MgFeScO4 (P4122), gap: HSE06, wavelength: 193, thickness: 500 / an independent-particle absorption spectrum (r2SCAN+U, shifted to HSE06's gap) / theoretical optical absorption edge minus bandgap 0.21 eV / index of refraction at 193 nm 2.09 / optical anisotropy Δn (193 nm) 0.120
orthorhombic Ga3AsP3H3 (Cmc21), gap: own, wavelength: 589, thickness: 500 / r²SCAN / theoretical optical absorption edge minus bandgap 0.21 eV / theoretical Kane energy at the minimum direct band gap 1.27 eV / index of refraction at 589 nm 3.05 / optical anisotropy Δn (589 nm) 0.020
α-diiron trioxide (R-3c), gap: own, wavelength: 310, thickness: 200 / r2SCAN+U / theoretical optical absorption edge minus bandgap 0.04 eV / theoretical Kane energy at the minimum direct band gap 0.05 eV / index of refraction at 310 nm 2.64 / optical anisotropy Δn (310 nm) 0.237; vs observed: refractive index 3.042 (hematite, at 589 nm), size of the birefringence 0.28 (hematite, at 589 nm, approximate)
rhombohedral Zn3Ge2Te5 (R3m) / an independent-particle absorption spectrum (r2SCAN, shifted to HSE06's gap) / theoretical optical absorption edge minus bandgap 0.03 eV / optical anisotropy Δn (589 nm) 0.320 / index of refraction at 589 nm 4.79
rhombohedral ordered PbHf0.5Ti0.5O3 (R3) / an independent-particle absorption spectrum (r2SCAN, shifted to HSE06's gap) / theoretical optical absorption edge minus bandgap 0.64 eV / optical anisotropy Δn (589 nm) 0.080 / index of refraction at 589 nm 2.06
orthorhombic Ba5K2Sb3As (Cmcm) / an independent-particle absorption spectrum (r2SCAN, shifted to HSE06's gap) / theoretical optical absorption edge minus bandgap 0.18 eV
monoclinic Dy9S8F11 (C2/m) / an independent-particle absorption spectrum (r2SCAN+rVV10, shifted to HSE06's gap) (remark: 4f levels left out) / theoretical optical absorption edge minus bandgap 0.44 eV / optical anisotropy Δn (589 nm) 0.233 / index of refraction at 589 nm 2.36
KTaSi2O7 (P4bm), gap: own, wavelength: 589, thickness: 500 / r²SCAN / theoretical optical absorption edge minus bandgap 0.17 eV / theoretical Kane energy at the minimum direct band gap 0.00 eV / index of refraction at 589 nm 1.79 / optical anisotropy Δn (589 nm) 0.089
monoclinic La2NiMnO6 (lanthanum nickel manganese oxide) (P21/c), gap: own, wavelength: 413, thickness: 200 / r2SCAN+U / theoretical optical absorption edge minus bandgap 0.59 eV / index of refraction at 413 nm 2.28 / optical anisotropy Δn (413 nm) 0.064
orthorhombic Ga4BaTe7 (Pmn21) / an independent-particle absorption spectrum (r2SCAN+rVV10, shifted to HSE06's gap) / theoretical optical absorption edge minus bandgap 0.29 eV
rhombohedral Si2O3 (disilicon trioxide) (R-3c), gap: HSE06, wavelength: 589, thickness: 500 / an independent-particle absorption spectrum (r2SCAN, shifted to HSE06's gap) / theoretical optical absorption edge minus bandgap 0.07 eV / index of refraction at 589 nm 1.63 / optical anisotropy Δn (589 nm) 0.024; vs observed: Si2O3 (phase not stated): refractive index 1.55 (film, at 1000 nm)
LaDyTi2O5S2 (I4mm), gap: HSE06, wavelength: 589, thickness: 500 / an independent-particle absorption spectrum (r2SCAN, shifted to HSE06's gap) (remark: 4f levels left out) / theoretical optical absorption edge minus bandgap 0.91 eV / index of refraction at 589 nm 2.52 / optical anisotropy Δn (589 nm) 0.029
orthorhombic V2Ti2BeMgO8 (Cmc21) / r2SCAN+U / theoretical optical absorption edge minus bandgap 0.02 eV / optical anisotropy Δn (589 nm) 0.570 / index of refraction at 589 nm 1.41
AlSbO4 (P-421m) / an independent-particle absorption spectrum (r2SCAN, shifted to G0W0's gap) / theoretical optical absorption edge minus bandgap 2.12 eV / optical anisotropy Δn (589 nm) 0.074 / index of refraction at 589 nm 1.85
trigonal Ga4ZnSe5 (P-3m1) / an independent-particle absorption spectrum (r2SCAN, shifted to HSE06's gap) / theoretical optical absorption edge minus bandgap 0.30 eV / optical anisotropy Δn (589 nm) 0.033 / index of refraction at 589 nm 2.89
Zn2SnSeSCl4 (Pcca) / an independent-particle absorption spectrum (r2SCAN+rVV10, shifted to HSE06's gap) / theoretical optical absorption edge minus bandgap 0.30 eV / optical anisotropy Δn (589 nm) 0.001 / index of refraction at 589 nm 2.13
monoclinic Sn5AlYCa2Sr3O18 (P21/m), gap: HSE06, wavelength: 589, thickness: 500 / an independent-particle absorption spectrum (r2SCAN, shifted to HSE06's gap) / theoretical optical absorption edge minus bandgap 0.26 eV / index of refraction at 589 nm 1.95 / optical anisotropy Δn (589 nm) 0.062
trigonal V4Nb2O9 (P-3c1), gap: HSE06, wavelength: 589, thickness: 30 / an independent-particle absorption spectrum (r2SCAN+U, shifted to HSE06's gap) / theoretical optical absorption edge minus bandgap 0.07 eV / index of refraction at 589 nm 3.95 / optical anisotropy Δn (589 nm) 0.556
monoclinic YSiBrF4 (P21/m) / an independent-particle absorption spectrum (r2SCAN, shifted to HSE06's gap) / theoretical optical absorption edge minus bandgap 0.00 eV / optical anisotropy Δn (589 nm) 0.408 / index of refraction at 589 nm 1.70
rhombohedral VTiO3 (R-3), gap: own, wavelength: 589, thickness: 500 / r2SCAN+U / theoretical optical absorption edge minus bandgap 0.20 eV / index of refraction at 589 nm 1.84 / optical anisotropy Δn (589 nm) 1.286
trigonal Ga5As5H5I2BrCl2 (P3m1) / an independent-particle absorption spectrum (r2SCAN, shifted to HSE06's gap) / theoretical optical absorption edge minus bandgap 0.37 eV / optical anisotropy Δn (589 nm) 0.457 / index of refraction at 589 nm 2.63
rhombohedral Ta2YCaO3N3 (R3), gap: G0W0, wavelength: 589, thickness: 500 / an independent-particle absorption spectrum (r2SCAN, shifted to G0W0's gap) / theoretical optical absorption edge minus bandgap 0.11 eV / index of refraction at 589 nm 2.66 / optical anisotropy Δn (589 nm) 0.293
tetragonal MgLi2SiTe4 (I-4), gap: HSE06, wavelength: 248, thickness: 500 / an independent-particle absorption spectrum (r2SCAN, shifted to HSE06's gap) / theoretical optical absorption edge minus bandgap 0.33 eV / index of refraction at 248 nm 2.82 / optical anisotropy Δn (248 nm) 0.080
monoclinic Hg2WO4 (mercury(I) tungstate) (C2/c) / an independent-particle absorption spectrum (r2SCAN, shifted to HSE06's gap) / theoretical optical absorption edge minus bandgap 0.16 eV / optical anisotropy Δn (589 nm) 0.539 / index of refraction at 589 nm 2.47
orthorhombic LiBO2 (lithium metaborate) (Pbcm), gap: HSE06, wavelength: 589, thickness: 500 / an independent-particle absorption spectrum (r2SCAN, shifted to HSE06's gap) / theoretical optical absorption edge minus bandgap 0.13 eV / index of refraction at 589 nm 1.60 / optical anisotropy Δn (589 nm) 0.099
monoclinic Ti7Be4PbSr6BaO26 (Cm), gap: HSE06, wavelength: 589, thickness: 500 / an independent-particle absorption spectrum (r2SCAN, shifted to HSE06's gap) / theoretical optical absorption edge minus bandgap 0.66 eV / index of refraction at 589 nm 2.25 / optical anisotropy Δn (589 nm) 0.040
monoclinic HgMg2Te3 (Cc) / an independent-particle absorption spectrum (r2SCAN+rVV10, shifted to HSE06's gap) / theoretical optical absorption edge minus bandgap 0.03 eV / optical anisotropy Δn (589 nm) 0.102 / index of refraction at 589 nm 3.02
trigonal Mg2BaP2 (P-3m1) / an independent-particle absorption spectrum (r2SCAN, shifted to G0W0's gap) / theoretical optical absorption edge minus bandgap 0.68 eV / optical anisotropy Δn (589 nm) 0.061 / index of refraction at 589 nm 2.85
monoclinic Zr3Y2N6 (C2/m) / an independent-particle absorption spectrum (r2SCAN, shifted to HSE06's gap) / theoretical optical absorption edge minus bandgap 0.62 eV / optical anisotropy Δn (589 nm) 0.313 / index of refraction at 589 nm 3.39
Ga4Se3 (Pnnm) / an independent-particle absorption spectrum (r2SCAN, shifted to HSE06's gap) / theoretical optical absorption edge minus bandgap 0.04 eV / optical anisotropy Δn (589 nm) 0.338 / index of refraction at 589 nm 4.17
orthorhombic calcium hafnium oxide / an independent-particle absorption spectrum (r2SCAN, shifted to HSE06's gap) / theoretical optical absorption edge minus bandgap 0.13 eV / optical anisotropy Δn (589 nm) 0.016 / index of refraction at 589 nm 1.99
orthorhombic Nb2CaO4 (Pbcm) / an independent-particle absorption spectrum (r2SCAN, shifted to HSE06's gap) / theoretical optical absorption edge minus bandgap 0.21 eV / optical anisotropy Δn (589 nm) 1.278 / index of refraction at 589 nm 3.09